* o-HfO2 (space group Pca21, no. 29), fluorine atom occupying an oxygen lattice site neighboring a lanthanum atom occupying a hafnium lattice site, charge -1, spin 1/2, on the O site with 3 Hf at a mean 2.10 Å, about C1 symmetry, nucleus: F with 2 Hf at 2.15 to 2.17 Å and 1 La at 2.47 Å, part of the defect, 2.15 Å from the atom with the most spin: DD-PBE0 on HSE06 geometries (remark: this charge is never the stable one; the electron may be partly the host's own) isotropic part of the fluorine-19 hyperfine coupling -2.47 MHz, anisotropic ¹⁹F hyperfine constant b (A∥ = a + 2b) 3.70 MHz, spin density integrated over the atom's Voronoi cell 0.007 electrons
* hydroxylated α-cristobalite SiO2(101) (single silanols, 4.9 OH/nm²), reaction B-O-H* + InMe3 → B-O-InMe2* + CH4 (next cycle's ligand exchange; following O-H* + BCl3 → O-BCl2* + HCl and then O-BCl2* + H2O → O-BCl(OH)* + HCl and then O-BCl(OH)* + H2O → O-B(OH)2* + HCl; the grafted B is bonded to one O of the surface), in-plane supercell area of 1.63 nm²: HSE06-D3(BJ)//r2SCAN+rVV10 (remark: r2SCAN+rVV10 missed its lab check on barriers) activation energy Ea measured from the adsorbed state 0.74 eV, transition-state energy relative to the separated reactants -0.14 eV, maximum rise in energy from any state to a later one on the full reaction and desorption profile 0.74 eV